Computed values

Calculations on O2 adsorbed on Ir(211) precovered with 1.6 hfac per nm² (1.82 nm² cell, hfac: hexafluoroacetylacetonate) with optB88-vdW//rev-vdW-DF2 (remark: the same calculation in rev-vdW-DF2 missed its lab check on clean surfaces) yield a surface binding energy of the adsorbate, E$_{b}$ (negative if bound) of -2.73 eV.
With RPBE-D3//r2SCAN+rVV10, we obtain for MgCp2 adsorbed on aminated monoclinic HfO2(001), with 3.8 bridging NH2 and 3.8 bridging OH per nm² (coverage 0.95 per nm², intact) (remark: not checked against measurements; partly dissociated, with a bond stretched by over 18%; the surface is metastable, as it has a lower form) an adsorption energy, negative when adsorption is favourable of -0.99 eV.
With ωB97M-V//r2SCAN+rVV10, we obtain for HfCp(NMe2)3 adsorbed on Si0.5Ge0.5(100), with OH on each dimer's Si and H on its Ge, on alternate sides of the row (coverage 0.82 per nm², intact) (remark: not checked against measurements; one random arrangement of the alloy) an adsorption energy, negative when adsorption is favourable of -1.07 eV.
Calculations on MoCp2Cl2 adsorbed on Mo(110) precovered with 14.3 Zn per nm² (1.75 nm² cell) with r2SCAN+rVV10//rev-vdW-DF2 (remark: the same calculation in rev-vdW-DF2 missed its lab check on clean surfaces) yield a surface binding energy of the adsorbate, E$_{b}$ (negative if bound) of -1.51 eV.
With RPBE-D3//r2SCAN+rVV10, we obtain for atomic N adsorbed on Si(100)-(2×1), with one Br on each dimer atom (coverage 0.85 per nm²) (remark: not checked against measurements; distant slab atoms move, so it may depend on the cell's size; a bond of the surface opens) an adsorption energy, negative when adsorption is favourable of -4.51 eV and an adsorption energy with respect to 1/2 N$_{2}$(g) of 0.55 eV.
Calculations on Al(CH$_{3}$)$_{2}$F adsorbed on Al-terminated D023-ZrAl$_{3}$(110) with r2SCAN+rVV10//rev-vdW-DF2 (remark: the same calculation in rev-vdW-DF2 missed its lab check; some starts fell apart, so it may be short-lived) yield a surface binding energy of the adsorbate, E$_{b}$ (negative if bound) of -1.79 eV and a formation energy taking Al(s), CH$_{4}$(g), HF(g) and H$_{2}$(g) as the reference states of -1.78 eV.
Calculations on CoCp(CO)2 adsorbed on hydroxylated bixbyite In2O3(111), with 3.4 bridging OH per nm² (coverage 0.56 per nm², intact) with rev-vdW-DF2//r2SCAN+rVV10 (remark: not checked against measurements; a bond of the surface opens) yield an adsorption energy, negative when adsorption is favourable of -0.67 eV.
With optB88-vdW//rev-vdW-DF2, we obtain for atomic Cl adsorbed on Ru/Si-terminated CsCl-type RuSi(110) precovered with 2.1 tmm per nm² (0.97 nm² cell, tmm: trimethylenemethane) (remark: the same calculation in rev-vdW-DF2 missed its lab check on clean surfaces) a surface binding energy of the adsorbate, E$_{b}$ (negative if bound) of -3.30 eV and a shift in adsorption energy vs. the clean surface (positive if weaker) of -0.31 eV.